According to AM05, InGa5Al2P6Sb2 in Pm has a volume per atom of 23.3 A^3/atom.